Calculated properties

LAK on r2SCAN geometries predicts that an O atom (bonded to 4 In; to 3 In without the defect; 3.42 Å from the defect) at an O vacancy (charge +2; the missing O was bonded to 3 In; nearest metals In at 2.1 Å, In at 2.2 Å, In at 2.4 Å, In at 2.8 Å and In at 3.3 Å) in amorphous In₂O₃ (a-In₂O₃) (remark: such values missed their lab check; a learned potential made the glass) has a ¹⁷O quadrupolar coupling constant C_Q of 2.85 MHz.

LAK on r2SCAN geometries gives an H atom (neighbours In at 1.87 Å (which has 4 O), In at 1.99 Å (5 O); nearest O at 2.69 and 2.72 Å) at interstitial H (charge -1; as H on metal; nearest metals In at 1.9 Å, In at 2.0 Å, Zn at 2.7 Å, In at 3.2 Å and In at 3.4 Å) in indium zinc oxide (amorphous, 5 In per 1 Zn) (remark: such values missed their lab check, which had only other elements; a learned potential made the glass; usually not the lowest form at this charge) a nuclear quadrupole coupling constant C_Q of ²H of 0.035 MHz and an EFG tensor asymmetry of 0.76.

harmonic transition-state theory on RPBE//rev-vdW-DF2 predicts that the reaction Ru(EtCp)2* → Ru(cyclo[C(CHCH3)CHCHCHCH])(EtCp)* + H* on Al-terminated RuAl(100) precovered with 1.2 (EtCp) per nm² (1.61 nm² cell) (remark: the layer rearranges into a higher form than its reference, and a lower one may exist; the search may have missed a lower arrangement of the layer; may be too fast, as any rise to the separated fragments isn't counted) has a log₁₀ of the reaction probability per gas-surface collision at 300 °C, without blocking by the layer of -29.1.

r2SCAN-D4/SMD//B3LYP-D4 predicts that the breaking of the Si-O bond in a cluster model of SiO₂, Si(OH)₂F-OSiH₃, on reaction with F⁻ in the aqueous phase (6 further explicit waters, etchant at 1 mol/L, associative path) (remark: this method missed its lab check; the change with temperature is unreliable) has a log10 of the reaction rate per bond in 1/s from the Eyring equation at 80 °C with 1 M etchant of 4.7.

G0W0@ωB97X-D3(BJ)//ωB97X-D3(BJ) predicts that gaseous GeMe2Br (name: bromodimethylgermanium) (remark: not checked against measurements) has a negative of the energy of occupied level 7 relative to vacuum, counted from the highest, degenerate levels grouped of 11.7 eV, a negative of the energy of occupied level 8 relative to vacuum, counted from the highest, degenerate levels grouped of 11.7 eV, a negative of the energy of occupied level 9 relative to vacuum, counted from the highest, degenerate levels grouped of 14.5 eV, a negative of the energy of occupied level 10 relative to vacuum, counted from the highest, degenerate levels grouped of 14.8 eV, a negative of the energy of occupied level 11 relative to vacuum, counted from the highest, degenerate levels grouped of 16.0 eV and a negative of the energy of occupied level 12 relative to vacuum, counted from the highest, degenerate levels grouped of 16.6 eV.

HSE06 gives a Mg–P defect pair (Mg_{Si}–P_{C}) in 4H-SiC (P6₃mc) (in its lowest form at each charge) (remark: not checked against measurements) a relaxation volume in charge state -1 with the Fermi level at the valence band maximum of 18.0 Å^3, a trace of the relaxation volume tensor for q = -1, EF at the CBM of 17.6 Å^3, a gradient of formation energy against tensile biaxial strain, (001) plane, charge -1, p-type limit (EF at VBM) of -522 meV/% and a slope of defect formation energy vs. tensile strain, uniaxial stress along [100], charge -1, Fermi level at the valence band edge of -206 meV/%.

r2SCAN ΔSCF on r2SCAN+rVV10 geometries predicts that a Br atom (bonded to 3 W of the surface; one of 2 alike) of reacted Br2 (split into 2 × Br (on W)) on adsorbate-free W (110) facet (coverage 0.88 per nm²) (remark: not checked against measurements; other products may be lower) has a Br 3d5/2 XPS BE shift (ref. Br bonded to Br in Br₂ gas, adsorbate-free surface WF added) of -2.73 eV, a ΔBE_initial(Br 3d5/2) vs Br bonded to Br in gas-phase Br₂ (adsorbate-free surface WF added) of 0.56 eV and a screening contribution to the Br 3d5/2 binding energy shift vs. Br bonded to Br in gaseous Br₂ (adsorbate-free surface work function added) of -3.29 eV.

HSE06 gives the N_O defect near the Al₂O₃-on-Al₀.₂₅Ga₀.₇₅N(0001) interface (2.9 Å into the amorphous Al2O3 from interface 2, the N face, (000-1), of Al0.25Ga0.75N against Al2O3, at a site bonded to 3 Al, Fermi level at the VBM of Al0.25Ga0.75N, against N2 molecules and O2 molecules) (remark: one site in one model; its depth differs with its charge; not checked against measurements) a formation energy (q = +1) of 5.35 eV.

r2SCAN+rVV10//rev-vdW-DF2 predicts that OOH* on Ru(0001) at an EtCp precoverage of 1.9 nm⁻² (1.59 nm² cell) (remark: the same calculation in rev-vdW-DF2 missed its lab check on clean surfaces; an adsorbed state may be short-lived; a bond is so stretched that an adsorbate may be little more than its pieces; includes a transfer of charge that depends on the cell, and is probably overstated; the clean surface's cell may differ in width) has a ΔΔE_ads vs. clean surface (positive = weaker binding) of -0.08 eV.

r2SCAN with semicore states predicts that an O atom (bonded to 2 In and 1 Ga at 1.85 to 2.28 Å) in indium gallium oxide (amorphous, 2 In per 1 Ga) (defect-free, quenched sample 5) (remark: such values missed their lab check; a learned potential made the glass) has a ¹⁷O quadrupolar coupling constant C_Q of 4.92 MHz.

harmonic transition-state theory on optB88-vdW//rev-vdW-DF2 gives the CCHC* → CHC* + C* step on the Si-terminated (210) surface of HfSi (axes b < c < a) (remark: the same calculation in rev-vdW-DF2 missed its lab check on barriers; the surface itself rearranges) a base-10 logarithm of the per-site reverse rate constant in s⁻¹ at 300 °C and unit coverages of 3.0.

ωB97X-D3(BJ) gives the reactant complex of the gas-phase protolysis SiF4 + HN(CH3)2 → SiF3N(CH3)2 + HF (singlet) a S − ΣS(free reactants) at 298 K, 1 bar of -161.7 J/(mol K) and a net charge of the first reactant fragment from Hirshfeld population analysis of -0.31 e.

r2SCAN+rVV10 gives Pca2₁ ZrO₂ with 3.12% Y on cation sites and 1.56% H on anion sites (stress-free, one quasi-random Zr31YO63H cell, uniform polarization reversal through the tetragonal structure) (remark: not checked against measurements) a polarization switching barrier of 40.0 meV per formula unit, a relative energy of the reversed state (initial state = 0, dopants not redistributed) of 6.6 meV per formula unit and a ferroelectric polarization Ps along c, half of the total reversal 2P_s of 51.4 μC/cm².

r2SCAN predicts that a Ge–H defect pair (Ge_{Si}–Hᵢ) in alpha-quartz SiO₂ (net spin 0 μB at charge +1 and 1 μB at charge 0) (remark: it has rearranged away from the named sites; one charge is never the lowest (negative U); such energies were too low in their lab check) has a vertical excitation energy from the defect level to the CBM, initial charge state 0 of 5.68 eV and a vertical emission energy for radiative capture of a hole by the defect in charge state 0 of 0.93 eV.

HSE06 ΔSCF on r2SCAN+rVV10 geometries gives an N atom (bonded to 2 C, and to Si of the surface) of intact adsorbed pyridine on bare 2×2 adatom–rest-atom reconstructed (111) face of Si (coverage 0.65 per nm²) (remark: the real surface's full reconstruction is left out) a N 1s core ionization energy (relative to the vacuum level of the surface with no adsorbate, calibrated using one experimental peak) of 403.44 eV.

RPBE//r2SCAN+rVV10 predicts that the reaction Zr(OiPr)2* + F* + iPrOH(g) → Zr(OiPr)3* + HF(g) at a top Zr atom (originally bonded to 6 F; already out on the surface, 6.4 Å from its lattice site) on fluorinated monoclinic ZrO2(-111), with 18.0 F per nm² (in a rebuilt form of the surface, 1.33 nm² cell) (remark: not checked against measurements; includes a rearrangement of the surface; the surface has many rebuilt forms, and lower ones may exist; the surface is metastable, as it has a lower form) has a ligand uptake energy (negative = exothermic) of 0.56 eV.

PBEsol on HSE06 geometries gives Hf on Si's site next to interstitial O in β-Si3N4 (P63/m) (charge -1, spin 1/2, about C1 symmetry, nucleus: Si with 4 N at 1.76 to 1.85 Å and 1 O at 1.79 Å, 1.79 Å from the atom with the most spin) (remark: this charge is never the stable one) a local spin population from Voronoi analysis of -0.006 electrons.

LAK on r2SCAN geometries gives an O atom (bonded to 1 Ga and 2 Zn; 3.58 Å from the defect) at an O vacancy (charge 0; the missing O was bonded to 3 Ga and 1 Zn; nearest metals Ga at 1.4 Å, Ga at 1.8 Å, Zn at 2.6 Å, Ga at 2.8 Å and Ga at 3.5 Å) in gallium zinc oxide (amorphous, 5 Ga per 1 Zn) (remark: such values missed their lab check; a learned potential made the glass; includes a lasting rearrangement of the glass) a ¹⁷O quadrupolar coupling constant C_Q of 4.63 MHz.

HSE06 gives a Sr–Y defect pair (Sr_{La}–Y_{La}) in hexagonal La₂O₃ (charge 0, spin 1/2, about C1 symmetry, nucleus: La with 7 O at 2.37 to 2.76 Å, 4.42 Å from the atom with the most spin) (remark: a lower, rearranged state exists) a local spin population from Voronoi analysis of 0.001 electrons, a l = 1 component of the spin population in the atom's PAW sphere of 0.002 electrons, a d-projected spin magnetization within the atom's PAW sphere of -0.001 electrons and a f-projected spin magnetization within the atom's PAW sphere of 0.001 electrons.

RPBE//rev-vdW-DF2 predicts that CHCCCHO* → CHCCCH* + O* on Ir(100) has a forward activation barrier from the adsorbed reactant of 1.07 eV.

r2SCAN-D4//ωB97X-D3(BJ) gives the pre-reaction adduct in the vapor-phase ligand substitution MoI₄ + SiH₃N(CH₃)₂ → Mo(N(CH₃)₂)I3 + SiH₃I (triplet) (remark: not checked against measurements) a ΔH_298 with respect to the isolated reactants of -32.7 kJ/mol.

HSE06 gives H-decorated O vacancy near the interface of amorphous HfO₂ on amorphous InGaZnO₄ (0.8 Å into the amorphous InGaZnO4 from interface 1) (remark: one site in one model; the passivant doesn't stay bonded at the defect; this method missed its lab check) a one third of the trace of the 69Ga hyperfine tensor A, atom with the most spin, charge state +2 of 1290.1 MHz.

r2SCAN+rVV10 predicts that a t-HfO₂ (112) slab in vacuum (P42/nmc, 8 cation layers) (indexed on a 3.6 × 3.6 × 5.2 Å cell, with 1 × (O replaced by 2 Cl) on each face per 36 Å² cell) (remark: not checked against measurements; the bare film is only metastable; it may have no barrier to the lower form; only metastable) has an E_sub per substitution of 2 Cl for one O on the pristine slab, using HCl and producing H₂O (negative when energetically favoured) of -3.004 eV and a Δ(E_vac − E_VBM) relative to the bare film (bulk VBM, mean of the two faces) of 3.29 eV.

DD-r2SCAN predicts that a Sb atom occupying a Zr lattice site (Sb_{Zr}) in monoclinic ZrO₂ (net spin 1 μB at charge 0 and 0 μB at charge -1) (remark: one charge is never the lowest (negative U); the host also self-traps holes; such values missed their lab check) has a vertical emission energy for radiative capture of a hole by the defect in charge state -1 of 2.05 eV and a vertical photoionization energy for hole emission from charge state 0 of 4.48 eV.